Calculated properties

formula	symmetry	system	method	remark	result
MoS₂	-	nanosheet, isotropic in-plane strain of +3.6%	REBO (force field)	without LO-TO splitting	top optical phonon 491 cm⁻¹
HfZrN₂	No. 187	+1.5% (101̄0) biaxial strain	vdW-DF-C09	-	volume 12.0 Å³ per atom
Ag₃Au₃Bi₂	No. 6	at 1.5 gigapascals	PBEsol	-	density of states within about 0.2 eV of the Fermi level 0.376 states/eV per atom
HgZn₄S₅	No. 160	-	PBEsol	-	volume 20.4 Å³ per atom